Simulation summary

DFT-HSE06 gives Zn on the Pt site in rhombohedral PtZnSr3O6 in R-3c (remark: further charges may be stable) a (-1/-2) defect level above the top of the valence band of 0.87 eV and a (-1/-2) defect level below the bottom of the conduction band of 3.53 eV.
DD-RSH-CAM gives a vacancy on the As sublattice in orthorhombic NaW2O9As in P212121 a (-2/-5) defect level above the top of the valence band of 3.34 eV and a (-2/-5) defect level below the bottom of the conduction band of 1.35 eV.
DFT-HSE06 gives a vacancy of Ga next to a vacancy of Sb in zinc-blende GaSb in F-43m a (0/-2) defect level above the top of the valence band of 0.45 eV and a (0/-2) defect level below the bottom of the conduction band of 0.30 eV.
DFT-HSE06 predicts that a vacancy on the S sublattice in orthorhombic ScCuSb2S5 in Cmc21 (site 4a at 0 0.15 0.43) (remark: further charges may be stable) has a (+2/0) defect level above the top of the valence band of 0.80 eV and a (+2/0) defect level below the bottom of the conduction band of 0.78 eV.